Simulation summary

CuCd2GaS4 [#121], -1% uniaxial strain along [001] | GLLB-SC | harmonic average of the effective mass of holes over crystal directions: 0.846 m₀